{"formula": "orthorhombic CsKNiCl5", "sg": "Imm2", "xc": "r2SCAN50", "remark": "doubtful: the cell and its end members may not have kept one structure", "energy of mixing from K2NiCl5 and Cs2NiCl5 in the I4mm structure [meV/atom]": 9.302}